Calculated properties

GGA-PBE run on orthorhombic MgSiV2O8 (space group Amm2, orthorhombic) finished: enthalpy of formation = -2.20 eV atom⁻¹